Simulation summary

r2SCAN meta-GGA predicts that YCo₄Ga [F4̄3m] (-2% uniaxial deformation along [001]) has a crystallographic density Dx of 7.772 g cm⁻³, an average nearest-neighbor distance of 2.578 Å, a minimum distance from Co to its nearest neighbors of 2.446 Å, a longest Co bond length in the first coordination shell of 2.498 Å and an average transverse strain of 1.165 %.
DFT (PBEsol) predicts that V₂MoCu [P4/mmm] has an elastic Debye temperature θD of 448.9 K.
HSE06 hybrid DFT predicts that GeHfO₄ [Cmmm] has a calculated direct gap Eg,dir of 3.349 eV.
DFT (PBEsol) predicts that CoCuIn₃ [P3m1] (+3% (112̄0) biaxial strain) has an electron-phonon resistivity at 300 K of 12.8 μΩ-cm.
HSE06 hybrid DFT predicts that Cs₂SiGeH₆ [Pm] (keeping the Rb₂SiGeH₆ lattice) has a calculated band gap of 2.65 eV.
vdW-DF-cx predicts that LiAg4F5 [I4/m] has a V/N of 12.5 Å³/atom.
r2SCAN meta-GGA predicts that Co₂Pt₈ZnCd [I4/mmm] (pressure: 10 GPa) has a unit-cell parameter a of 3.860 Å, a c-axis lattice parameter of 22.78 Å, a crystallographic density Dx of 18.17 g cm⁻³, an average nearest-neighbor distance of 2.660 Å, a minimum distance from Zn to its nearest neighbors of 2.729 Å and a longest Zn bond length in the first coordination shell of 2.732 Å.
DFT (PBEsol) gives Ir₄As₄Te₃Se [R3] (remark: doubtful) an electron band mass of 0.69 m_e.